First-principles data

formula  symmetry  case  functional  remark  result
amorphous In-Ga-O with In:Ga = 1:2  -  O atom (bonded to 3 In and 1 Ga; 2.43 Å from the defect) at interstitial H (charge -1; as H on metal; nearest metals Ga at 1.8 Å, In at 1.9 Å, In at 2.7 Å, Ga at 2.9 Å and Ga at 3.4 Å)  r²SCAN  not checked against measurements; a learned potential made the glass; usually not the lowest form at this charge; without the cell's charged background, about 0.2 eV higher per unit of positive charge; with the core hole its sign may differ  O 1s BE shift (initial state only) vs. mean O BE of the defect-free film -0.65 eV; O 1s BE shift (initial state only, same atom, defective minus pristine) -0.28 eV
Si(100)-(2×1), with one H on each dimer atom  -  band of the wag of CH2 bonded to two C (one mode per cell) at the reacting site after the step Si-H* + Si(nPr)(OMe)3 → Si-Si(nPr)(OMe)2* + MeOH, 1.2 nm² cell  r2SCAN+rVV10  the product may have lower forms  relative contribution of the named vibration to the band 62 %
hexagonal lanthanum oxide  #164  substitutional niobium on the lanthanum site (Nb_La), using elemental reference phases for the atomic chemical potentials  r2SCAN with HSE06 band edges  not checked against measurements  E_form (E_F at midgap) 1.80 eV; equilibrium charge state for a mid-gap Fermi level 2 e
amorphous In-Ga-O with In:Ga = 3:1  -  O atom (bonded to 1 In and 2 Ga at 1.86 to 2.11 Å), quenched structure 4, no defects  r²SCAN  such values missed their lab check; a learned potential made the glass  nuclear quadrupole coupling constant C_Q of ¹⁷O 3.07 MHz; electric-field-gradient (EFG) asymmetry η 0.45
ruthenium–osmium neutral-atom pair in isolation  -  lowest-energy state found, with respect to the isolated atoms  scalar-relativistic PBE0  not checked against measurements  interaction energy at a separation of 0.4 Å 7577.4 eV; interaction energy at a separation of 0.45 Å 5256.7 eV; interaction energy at a separation of 0.5 Å 3714.1 eV; interaction energy at a separation of 0.6 Å 1999.4 eV; interaction energy at a separation of 0.7 Å 1144.8 eV; interaction energy at a separation of 0.8 Å 666.2 eV
boron–lanthanum neutral-atom pair in isolation  -  lowest electronic state found, positive when La carries the partial positive charge  scalar-relativistic r2SCAN  -  net electric dipole at a pair distance of 1.6 Å 6.46 D; net electric dipole at a pair distance of 1.8 Å 6.65 D; net electric dipole at a pair distance of 2 Å 6.17 D
loss of one H atom from adsorbed BHCl2 to the Rh(211) surface, leaving BCl2* and H*  -  -  optB88-vdW//rev-vdW-DF2  not checked against measurements  ΔE of reaction with adsorbates at infinite separation -0.22 eV
W (110), bare  -  pyridine adsorbed, surface cell area 1.13 nm²  r2SCAN+rVV10  -  molecular adsorption energy (negative if bound) -3.34 eV
baddeleyite-type hafnium oxide  -  substitutional indium on the hafnium site (In_Hf)  r2SCAN with HSE06 band edges + a polaron self-interaction correction  a charge may not be stable; this method missed its lab check on levels  zero-phonon line energy E_ZPL for capture of an electron by the defect with charge 0 4.83 eV; Franck–Condon shift for electron capture at charge 0 1.15 eV; ⟨ħω⟩ (e⁻ capture, initial q = 0) 49 meV; lower bound on the HR factor for electron capture at charge 0 23.6; classical NMP barrier (e⁻ capture, initial charge state 0) 2.95 eV; luminescence band width at 300 K for capture of an electron by the defect with charge 0 0.65 eV
gaseous CuFCl  -  name: chlorofluorocopper  binary-encounter-Bethe (BEB) theory on Hartree-Fock orbitals with an ωB97M-V threshold  not checked against measurements; Hartree-Fock's electronic state may differ from DFT's  maximum of the total ionization cross section σ_ion(E) for electron collisions 6.74 Å²; electron energy at the ionization cross section maximum 88 eV
lanthanum–platinum neutral-atom pair in isolation  -  unrestricted formalism, lowest electronic state obtained  scalar-relativistic r2SCAN  -  difference between the numbers of majority- and minority-spin electrons at 1 Å 1; difference between the numbers of majority- and minority-spin electrons at 1.1 Å 1; difference between the numbers of majority- and minority-spin electrons at 1.2 Å 1; difference between the numbers of majority- and minority-spin electrons at 1.3 Å 1; difference between the numbers of majority- and minority-spin electrons at 1.4 Å 1; difference between the numbers of majority- and minority-spin electrons at 1.5 Å 1
zincblende Si0.5Ge0.5  #216  missing silicon atom adjacent to a missing silicon atom (v_Si–v_Si), chemically ordered alloy, total spin moment of 1 μ_B in the +1 charge state and 0 μ_B in the 0 charge state  DD-r2SCAN  the same atoms are lower as another defect; it has rearranged away from the named sites; the spin is unsure; may be a broken-symmetry spin state; such values missed their lab check  luminescence band width at 0 K for capture of an electron by the defect with charge +1 0.08 eV
(100)-oriented freestanding β-Ga2O3 (C2/m) film 6 cation layers thick  -  surface cell repeated 2 by 1, nothing adsorbed, indexed using cell edges of 12.2, 3.0 and 5.8 Å  LDA on r2SCAN+rVV10 geometries  not checked against measurements  surface energy per unit area (mean of both faces) 0.78 J/m^2; energy relative to the bulk β (C2/m) phase 142.5 meV per cation; absolute value of the vacuum-level discontinuity across the film 0.00 eV
amorphous Si3N4 with 4.3 NH2 and 4.3 NH per nm²  -  (cyclopentadienyl)tris(dimethylamido)hafnium adsorbed on a full inhibitor layer of benzotriazole (bound by benzotriazole + NH2* → C6H4N3* + NH3; 3.4 per nm²), 1.16 nm² cell  transition-state theory on ωB97M-V//r2SCAN+rVV10  not checked against measurements; one patch of a glass that a learned potential made; the slab has a lower form; with estimated vibrations  Arrhenius E_des for intact molecular desorption at 250 °C 0.75 eV; log10 of the molecular desorption rate constant in s⁻¹ at 150 °C 10.2; log10 of the molecular desorption rate constant in s⁻¹ at 250 °C 11.9; log10 of the molecular desorption rate constant in s⁻¹ at 350 °C 13.0
indium gallium zinc oxide  #160  substitutional tin on the gallium site (Sn_Ga)  DD-RSH-CAM + a hydrogenic model with r2SCAN's band mass  the host's gap may be too wide; this method missed its lab check  ε(0/+) − E_v 4.44 eV; donor ionization energy (0/+) 0.03 eV
GaN(10-10), with one OH on each top Ga and one H on each top N  -  etch step *Ga + *OH + HF(g) + H2O(g) → *Ga-F + H2O(g) + H2O(g) (HF turning OH into H2O, with H2O as the proton's relay), 0.99 nm² cell  r2SCAN+rVV10  charges from the smooth valence density  q_Bader(reacting F) at the TS -0.81 e
gas-phase reaction of IrH(CO)3 with SiH4 giving the oxidative-addition product IrH2(SiH3)(CO)3  -  -  ωB97X-D3(BJ)  -  internuclear distance R(Si-H) of the ruptured bond in the reaction product 2.61 Å; product Mayer bond order for the broken silicon–hydrogen bond 0.11; Ir–Si internuclear separation for the product's new bond 2.41 Å; Ir–Si Mayer bond order in the product (new bond) 0.73; Ir–H internuclear separation for the product's new bond 1.62 Å; Ir–H Mayer bond order in the product (new bond) 0.75
the reaction Ru(C2H5)Cp(CO)2* → Ru(cyclo[CCHCHCHCH])(C2H5)(CO)2* + H* on Ru(0001) precovered with 3.1 C2H5 per nm²  -  1.59 nm² cell  harmonic transition-state theory on optB88-vdW//rev-vdW-DF2  the same calculation in rev-vdW-DF2 missed its lab check on clean surfaces' barriers; may be too fast, as any rise to the separated fragments isn't counted  log10 k_fwd (s⁻¹) at 200 °C 7.2; log10 k_fwd (s⁻¹) at 300 °C 8.2; log10 k_fwd (s⁻¹) at 400 °C 8.9; log₁₀ of the reaction probability per gas-surface collision at 300 °C, without blocking by the layer 0.0
the transition state of the gas-phase abstraction Ru(EtCp)(dmpd) + OH → Ru(CH3C(CH2)CHC(CH2)CH2)(EtCp) + H2O  -  doublet path; dmpd: 2,4-dimethylpentadienyl  ωB97X-D3(BJ)  -  r_C–H (breaking bond) 1.38 Å; Mayer bond order of the breaking C–H bond 0.52; bond-forming O···H distance 1.24 Å; Mayer's bond order for the nascent oxygen-hydrogen bond 0.42
gas-phase ion-pair formation e⁻ + Rh(iPr-amd) → Rh⁻ + iPr-amd⁺ (rearranged) + e⁻  -  iPr-amd: N,N'-diisopropylacetamidinato  PBE0-D3(BJ)//ωB97X-D3(BJ)  not checked against measurements; a ground state's spin is unsure; an atom's spin-orbit lowering may be too small  0 K thermochemical limit for the reaction 7.56 eV
the reaction HCHO* → HCO* + H* on Co/Si-terminated CoSi2(110)  -  -  r2SCAN+rVV10//rev-vdW-DF2  not checked against measurements  ΔE of reaction with adsorbates at infinite separation 0.55 eV
gaseous YCl2I  -  name: dichloroiodoyttrium  ωB97X-D3(BJ)  -  Y–Cl distance (center to ligand) 2.427 Å; distance between Y and I 2.767 Å; bond angle ∠(Cl–Y–Cl) 119 degrees; Cl–Y–I valence angle 120 degrees
α-Al2O3  R-3c  Mo on Al's site, charge +3, no free-carrier scattering, 1e20 defects/cm³  HSE06 (partly with r2SCAN force constants) + T-matrix and Boltzmann transport  the same calculation in r2SCAN missed its lab check on dopants that give free carriers; the defect's scattering is probably a little low; may not be converged in the phonon mesh  phonon thermal conductivity normal to the c-axis at 300 K 24.7 W m-1 K-1; lattice contribution to the thermal conductivity in the c direction at 300 K 25.7 W m-1 K-1
adsorbed H2O on the Si-terminated (011) surface of MnP-type RhSi (axis convention b < a < c)  -  -  rev-vdW-DF2  this method missed its lab check  ΔE_ads (negative for stable adsorption) -0.65 eV
vacuum-separated ZrO2 (001) slab containing 6 cation planes and constructed from the non-centrosymmetric orthorhombic structure (space group Pca2_1)  -  polar direction [001], HF taken up on top and bottom (1 each per 27 Å² cell), faces identified by the polarization of the freshly cut slab  one-shot HSE06 on r2SCAN+rVV10 orbitals and geometries  not checked against measurements  ΔE_bulk of the parent phase relative to the m-phase (P21/c) 62.4 meV per cation
gas-phase ion-pair formation e⁻ + OsMe4 → OsMe3⁺ + CH3⁻ + e⁻  -  -  PBE0-D3(BJ)//ωB97X-D3(BJ)  not checked against measurements  0 K thermochemical limit for the reaction 10.08 eV
gaseous AlH3(PMe3)  -  name: trihydrido(trimethylphosphine)aluminium  PBE0-D3(BJ)//ωB97X-D3(BJ)  not checked against measurements  vertical IP 9.31 eV; adiabatic IP (cation fragments into a weakly bound complex) 7.62 eV
gas-phase dissociative ionization e⁻ + HfCpH2 → HfCpH + H⁺ + 2 e⁻  -  -  r2SCAN-D4//ωB97X-D3(BJ)  not checked against measurements; a ground state's spin is unsure; a structure keeps a stray imaginary mode  0 K thermochemical limit for the reaction 16.75 eV
exchange reaction ScCl3(g) + BH3(g) → ScHCl2(g) + BH2Cl(g)  -  -  collision-limit rate theory on PW6B95-D3(BJ)//ωB97X-D3(BJ)  not checked against measurements; no saddle was found, and the real rate may be far lower  base-10 logarithm of an upper limit to the limiting high-pressure rate constant k_∞ in cm³ molecule⁻¹ s⁻¹ at 100 °C -24.9; base-10 logarithm of an upper limit to the limiting high-pressure rate constant k_∞ in cm³ molecule⁻¹ s⁻¹ at 200 °C -21.2; base-10 logarithm of an upper limit to the limiting high-pressure rate constant k_∞ in cm³ molecule⁻¹ s⁻¹ at 300 °C -18.8; base-10 logarithm of an upper limit to the limiting high-pressure rate constant k_∞ in cm³ molecule⁻¹ s⁻¹ at 400 °C -17.1
CH3CCH2 on Cu(111)  -  -  r2SCAN+rVV10//rev-vdW-DF2  the same calculation in rev-vdW-DF2 missed its lab check  formation energy w.r.t. CH4(g) + H2(g) 3.50 eV
MoH2Cp2 adsorbed on Mo(110) precovered with 4.6 NH per nm²  -  supercell area of 1.75 nm²  rev-vdW-DF2  this method missed its lab check on clean surfaces  ΔE_ads (negative for stable adsorption) -3.85 eV
MgF2(110)  -  reaction Mg* + 2 F* + CH3OH(g) → Mg vacancy + MgF(OCH3)(g) + HF(g) at a top Mg atom (originally bonded to 5 F), 1.58 nm² cell  ωB97M-V//r2SCAN+rVV10  r2SCAN+rVV10 missed its lab check on which materials etch  overall reaction energy, normalized per atom removed 6.61 eV